ωB97M-V//r2SCAN+rVV10 with a CCSD(T) cluster correction run on amorphous SiO2 with 4.1 OH per nm², reaction O-SiH2I* + H2O → O-SiH2(OH)* + HI (co-reactant's ligand exchange; following O-H* + SiH2I2 → O-SiH2I* + HI; the grafted Si is bonded to one O of the surface), 1.45 nm² cell (remark: not checked against measurements; one patch of a glass that a learned potential made) finished: ΔE_ads before reaction (negative if bound) = -0.50 eV, reaction energy after desorption of the gaseous product, relative to the separated reactants = -0.29 eV, energy of the adsorbed products relative to the separated reactants, before desorption = -0.69 eV, product desorption energy = 0.40 eV
r²SCAN run on underdense amorphous InGaZnO₄ of density 4.75 g/cm³, O atom (bonded to 1 Ga and 2 Zn; 3.29 Å from the defect) at an O vacancy holding one H (charge +1; as H on metal; the missing O was bonded to 1 In and 3 Zn; nearest metals Zn at 1.9 Å, In at 1.9 Å, Zn at 2.0 Å, Zn at 3.1 Å and Zn at 3.2 Å) (remark: not checked against measurements; a learned potential made the glass; without the cell's charged background, about 0.2 eV higher per unit of positive charge; with the core hole its sign may differ) finished: initial-state O 1s core-level shift (CLS) from the mean O binding energy in the defect-free film = -0.08 eV, initial-state O 1s core-level shift (CLS) from the same atom's binding energy in the pristine structure = 0.05 eV